Simulation summary

formula & space group & functional & remark & result \\
\hline
LiAgCl2 & I-42d, no. 122 & r2SCAN shifted to the HSE06 gap & - & static refractive index n(0) 1.72; optical dielectric constant 2.96; real part of the complex refractive index at 589 nm 1.75; long-wavelength Δn 0.016; birefringence (λ = 589 nm) 0.017; Abbe coefficient 37 \\
Gd3Co2Ge4 & C2/m, no. 12 & r²SCAN & - & incompressibility 94 GPa \\
MnPd4PtP & P4/mmm, no. 123 & r²SCAN & - & phosphorus 3p occupation number per atom 3.4; occupied P 3p band center relative to the Fermi level -5.37 eV \\
ScPd6In & P4/mmm, no. 123 & r²SCAN & - & scandium 3d occupation number per atom 1.7; occupied Sc 3d band center relative to the Fermi level -2.42 eV; palladium 4d occupation number per atom 9.3; occupied Pd 4d band center relative to the Fermi level -2.57 eV; indium 5s occupation number per atom 1.2; occupied In 5s band center relative to the Fermi level -5.53 eV \\
Sn(NH3)2F4 & P2_1/c, no. 14 & r2SCAN+rVV10 & - & shear modulus 12.1 GPa; E 31.6 GPa; Poisson's coefficient ν 0.31; volumetric mass density 3.24 g cm⁻³; bulk modulus 22.1 GPa; elastic anisotropy index Aᵁ 3.0 \\
LaMgCuGa & F-43m & r²SCAN & metallic, and in good metals electrons carry most of the heat & electron thermal conductivity ke at 300 K (WF law) 25 W/(m K); bulk/shear modulus ratio 2.26; longitudinal wave velocity 4.14 km s⁻¹; transverse speed of sound 2.19 km s⁻¹; mean acoustic wave velocity 2.44 km s⁻¹; ΘD 262 K; glass limit of κ_lat 0.62 W/(m K) \\
Mg3Pt2Sn2 & P6_3/mmc, no. 194 & r²SCAN & - & average Bader volume of Mg 6.5 Å3; average Bader volume of Pt 35.5 Å3; average Bader volume of Sn 24.9 Å3 \\
La3Pd4P4 & Immm, no. 71 & r²SCAN & - & plasma energy ħω_p 2.44 eV; root mean square (RMS) electron velocity on the Fermi surface 3.70 ×10⁵ m/s; resistivity–mean free path product (ρλ) 31.8 ×10⁻¹⁶ Ω m²; lowest free-carrier plasma energy 1.11 eV; highest plasma frequency ωp in any direction 2.90 eV; ρ0λ along the best axis 21.8 ×10⁻¹⁶ Ω m² \\
La2MgZn4Si3 & P-4m2, no. 115 & r²SCAN & - & lanthanum 5d occupation number per atom 2.6; occupied La 5d band center relative to the Fermi level -2.80 eV; lanthanum 4f occupation number per atom 0.2; occupied La 4f band center relative to the Fermi level -1.98 eV; zinc 3d occupation number per atom 9.9; occupied Zn 3d band center relative to the Fermi level -8.14 eV \\
Sc5Ni4Ru & P4/mmm, no. 123 & r²SCAN & - & C_abs/V of a small sphere in water (400–700 nm) 19 μm²/μm³; C_abs/V of a small sphere in water (700–1350 nm) 7.9 μm²/μm³ \\
W2CoPt & I4/mmm & r²SCAN & - & avg. spin mag. moment per Co (own + induced) 0.83 Bohr magnetons \\
YZr2Ga2 & P4/mbm & r²SCAN & - & CIELAB lightness 71; a* 6; colour coordinate b* 2; CIELAB chroma C* 6 \\